Simulation summary

OFR2 run on CrNb₃Ti₂N₆ (space group #156), lattice parameters set to Hf₂Nb₃CrN₆ values finished: density of states within about 0.4 eV of the Fermi level = 0.464 states/eV per atom, spin polarisation near the Fermi level = 2.68 %, largest spin moment on one atom = 2.535 μB
rev-vdW-DF2 run on MoNbTe₄ (space group #164), ε_biax = +2% in the (0001) plane, all other strains zero finished: density of states within about 0.4 eV of the Fermi level = 0.468 states/eV per atom, mean in-plane stress, positive in tension = 2.663 GPa
r²SCAN run on In₄Rh₂YLa (space group #12), at 1.5 GPa finished: density of states within about 0.4 eV of the Fermi level = 0.465 states/eV per atom
PBEsol run on Au₂VNb₃ (space group #1) finished: density of states within about 0.4 eV of the Fermi level = 0.713 states/eV per atom, energy relative to the Amm2 order = 8.045 meV/atom
rev-vdW-DF2 run on CrHf₃Se₈ (space group #164) finished: density of states within about 0.4 eV of the Fermi level = 0.340 states/eV per atom, spin polarisation near the Fermi level = 49.37 %, largest spin moment on one atom = 2.645 μB
TASK run on C₁₈H₁₀Cl₂Sb₂O₄ (space group #14) finished: density of states within about 0.4 eV of the Fermi level = 0.054 states/eV per atom
HSE06 run on CrTa₂Ba₃O₉ (space group #164) finished: density of states within about 0.4 eV of the Fermi level = 0.107 states/eV per atom, spin polarisation near the Fermi level = -90.04 %, largest spin moment on one atom = 2.446 μB
r2SCAN+rVV10 run on Ta₄Te₇S (space group #6), +3% equibiaxial strain in (001) finished: density of states within about 0.4 eV of the Fermi level = 0.520 states/eV per atom
TASK run on Pb₂AgAs₃ (space group #9) finished: density of states within about 0.4 eV of the Fermi level = 0.183 states/eV per atom
r2SCAN+SOC run on SnCo₄Nb₈Sb₃ (space group #8), -3.6% equibiaxial strain in (100) finished: density of states within about 0.4 eV of the Fermi level = 0.816 states/eV per atom
LDA run on GaAs5 (space group Cc), at 8 GPa finished: density of states within about 0.4 eV of the Fermi level = 0.343 states/eV per atom
r²SCAN run on Sn₂Pd₃Ni₅Sr₄Ge₆ (space group #42) finished: density of states within about 0.4 eV of the Fermi level = 0.563 states/eV per atom
HSE06 run on Zr₂Hf₂C₂SeS (space group #187), P6̄m2 atomic arrangement with 37% mixed pairs finished: density of states within about 0.4 eV of the Fermi level = 0.167 states/eV per atom
r2SCAN+rVV10 run on Ge5Si8C (space group R3m) finished: density of states within about 0.4 eV of the Fermi level = 0.055 states/eV per atom
MS0 run on Pt4S5Te3 (space group Pm) finished: density of states within about 0.4 eV of the Fermi level = 0.221 states/eV per atom
PBEsol run on Fe9Se10 (space group P-1) (remark: doubtful) finished: density of states within about 0.4 eV of the Fermi level = 0.919 states/eV per atom, spin polarisation near the Fermi level = -12.46 %, largest spin moment on one atom = 2.553 μB
PBEsol run on SnIn₄Se₈ (space group #160) finished: density of states within about 0.4 eV of the Fermi level = 0.385 states/eV per atom
vdW-DF2 run on iron diboride (space group #191) finished: density of states within about 0.4 eV of the Fermi level = 0.651 states/eV per atom, spin polarisation near the Fermi level = -42.36 %, largest spin moment on one atom = 0.620 μB
HSE06 run on Zn₃Au₈ (space group #12) finished: density of states within about 0.4 eV of the Fermi level = 0.222 states/eV per atom
r2SCAN+rVV10 run on Nb₃TiS₈ (space group #164) finished: density of states within about 0.4 eV of the Fermi level = 0.500 states/eV per atom
r2SCAN+rVV10 run on Hf3V2Se9Te (space group P3m1) finished: density of states within about 0.4 eV of the Fermi level = 0.324 states/eV per atom, spin polarisation near the Fermi level = 69.10 %, largest spin moment on one atom = 1.484 μB
LDA run on Au₃AgO₄ (space group #1) finished: density of states within about 0.4 eV of the Fermi level = 0.259 states/eV per atom
r²SCAN run on Ga₄Pd₂Cu₂Y₃ (space group #8), +1.5% equibiaxial strain in (001) finished: density of states within about 0.4 eV of the Fermi level = 0.565 states/eV per atom, energy relative to the unstrained cell = 2.574 meV/atom, mean in-plane stress, positive in tension = 1.583 GPa
mBEEF run on V₂ZrSe₄Te₂ (space group #156), ferromagnetic configuration finished: density of states within about 0.4 eV of the Fermi level = 0.530 states/eV per atom, spin polarisation near the Fermi level = 61.50 %, largest spin moment on one atom = 1.685 μB